At the PBEsol level, Mo$_{2}$AlCu intermetallic (space group Pmm2) (at a pressure of 8 GPa) shows an average volume per atom of 13.7 Å³/atom.
According to MACE-MPA-0 (machine-learned potential), the lithium zirconium molybdenum oxide Li$_{2}$ZrMoO$_{4}$ (space group P-6m2) has an average volume per atom of 10.8 Å³/atom.
According to PBEsol, CoNiGe4 (space group R-3m) (-0.5% uniaxial strain along [0001]) has a mean density of states in a window of roughly ±0.2 eV centred on E$_{F}$ of 0.340 states/eV per atom, an energy difference ΔE with respect to the unstrained lattice of 0.174 meV atom⁻¹ and a uniaxial stress σ (positive in tension) of -0.672 GPa.
At the PET-OMat-S (machine-learned potential) level, Cd$_{6}$S$_{3}$SeTe$_{2}$ (space group P3m1) (+1% (11-20) biaxial strain) shows an energy difference ΔE with respect to the unstrained lattice of 1.196 meV atom⁻¹ and an average in-plane stress (tensile positive) of 0.660 GPa.
At the PBE+D3(BJ) level, the barium gold indium chloride Ba$_{2}$AuInCl$_{8}$ (space group P4mm) shows an average volume per atom of 29.0 Å³/atom.
At the r2SCAN level, Ti$_{3}$Al intermetallic (space group P6$_{3}$/mmc) (applied [0001]–[1-100] shear of +3.6%) (remark: without LO-TO splitting) shows a highest optical phonon frequency at Γ of 323 cm-1.
According to vdW-DF-C09, α-TiNBr (-3% axial strain in the [001] direction) (remark: without LO-TO splitting) has a highest optical phonon frequency at Γ of 651 cm-1.
According to SevenNet-0 (machine-learned potential), Sn2Pd3Ge (space group R-3m) (remark: without LO-TO splitting) has a highest optical phonon frequency at Γ of 212 cm-1.